Compound & Space group & System & Theory & Net spin moment of the cell [μB] & Largest spin moment on one atom [μB] \\
\hline
Mg$_{2}$ZrSnO$_{6}$ (magnesium zirconium tin oxide) & R3 & neutral magnesium monovacancy (site 1 of 2), supercell of 40 atoms & r²SCAN & 2 & 0.267 \\